Calculated properties

Task: estimate the optB86b-vdW result for an In-on-Mg substitution (In_{Mg}) in MgHf₂Zr in P4mm (1-in-9 replacement) (remark: doubtful: it includes the strain energy of another functional's geometry).
Answer: energy of substitution -0.82 eV

Q: What does r2SCAN+rVV10 give for CdSnAt₄ in P2₁/m?
A: The average distance from Cd to its 6 nearest neighbors is 3.110 Å and the average distance from Sn to its 6 nearest neighbors is 3.242 Å.

Task: estimate the LDA result for a Zn-on-Ni substitution (Zn_{Ni}) in O1-NiO₂ in P3̄m1 (5.56% Zn doping).
Answer: total spin magnetic moment of the cell 2 μ_B and maximum local spin moment 0.243 μ_B

Task: estimate the r²SCAN result for SrHf₃As₄ in P6₃/mmc.
Answer: density of states within about 0.4 eV of the Fermi energy 0.330 states/eV per atom

Q: What does LDA give for Y2Mn2Ga2B in C2/m?
A: The density of states within about 0.4 eV of the Fermi energy is 0.675 states/eV per atom.

Q: What does rev-vdW-DF2 give for the (100) face of TaPd₂Cu in I4/mmm (5.8 Å thick film)?
A: The γ_surf is 2.45 J/m2.

Q: What does rev-vdW-DF2 give for CaRh₂Ge₂ in I4/mmm?
A: The density of states within about 0.4 eV of the Fermi energy is 0.347 states/eV per atom.

Q: What does WC give for a (100)-oriented slab of Ni₂InSn₂ (t_film ≈ 9 Å, surface ∥ parent {100}_tet, Sb replacing the outermost Sn)?
A: The computed energy band gap is 0.00 eV.

Task: estimate the LDA result for the (112̄0) face of BaCaCu₂Si₂ in P3̄m1 (6.1 Å thick film).
Answer: vacuum work function 3.24 eV

Q: What does MS1 give for BaSrSbI in R3m (remark: doubtful: it includes the strain energy of another functional's geometry)?
A: The formation energy from the elements is -1.50 eV per atom.

Task: estimate the BLYP result for Li₆P₂Te₇Se in Pm.
Answer: formation energy from the elements -0.61 eV per atom

Task: estimate the mBEEF result for the (100) surface of ZrIrAs in Imm2 (4.1 Å film).
Answer: density of states within about 0.2 eV of the Fermi energy 0.826 states/eV per atom